DFT results

[N12-SX] Be2ZnHgS4 (P-42m, no. 111): calculated smallest direct gap = 3.027 eV
[PBEsol+D3(BJ)] Tl3H2F (Immm, no. 71), at 1.5 GPa: calculated band gap = 0.00 eV
[BEEF-vdW] Mg2SSe (R-3m, no. 166), -1% biaxial strain in the (0001) plane: calculated band gap = 2.03 eV
[HSE06] HfSn3S8 (P2): calculated band gap = 0.64 eV